We ran GGA-PBEsol on the P_Ni[0] defect (11-fold site) in Ni₂P (P6̄2m) (Ni-rich limit, 27-atom supercell) and found that its formation energy is 4.1 eV.

We ran MACE-MPA-0 (machine-learned potential) on the V_Zn[0] defect (site 1 of 3) in Zn₃HgMgS₅ (Cm) (30-site supercell, all Δμ = 0 relative to the elemental phases) and found that its formation energy is 3.6 eV.

We ran DFT-LDA on a neutral V vacancy in Ti3V2Si3 (P63/mcm) (32-atom cell, from the pure elements) and found that its formation energy is 2.9 eV.

When the Liᵢ[0] defect in β-Si₃N₄ (N-rich limit, 28-atom supercell) is calculated with PBE+D4 (remark: doubtful: it includes the strain energy of another functional's geometry), the formation energy is 2.0 eV.

We ran DFT-LDA on a neutral Pb vacancy (site 1 of 3) in Pb5CdTe6 (P-1) (24-atom cell, from the pure elements) and found that its formation energy is 1.7 eV.

We ran MACE-MPA-0+D3(BJ) (machine-learned potential) on a neutral O vacancy (site 2 of 6) in Pb3ZrTi2O9 (Pmm2) (30-atom cell, from the pure elements) and found that its formation energy is 4.9 eV.

When the V_W[0] defect in WTaS₄ (P6̄m2) (24-site supercell, all Δμ = 0 relative to the elemental phases) is calculated with PBE+D3(BJ), the formation energy is 6.3 eV.

We ran vdW-DF-cx on the V_Hf[0] defect (site 1 of 2) in Hf₂GeSiO₈ (I4̄) (24-site supercell, all Δμ = 0 relative to the elemental phases) (remark: doubtful: it includes the strain energy of another functional's geometry) and found that its formation energy is 17.0 eV.